crystal & case & method & remark & net Bader charge of the tellurium atom under attack [e] & net Bader charge on the departing O [e] \\
\hline
amorphous TeO2 & reaction Te-O + H2O → Te-OH + H-O of one molecule with one Te-O bond, at one 2.02 Å bond picked as typical, with the attacked Te bonded to 4 O, and the leaving O to 2 Te at an angle of 119° to the bond, before the molecule comes & r²SCAN+rVV10 & a learned potential made the glass & 2.35 & -1.22 \\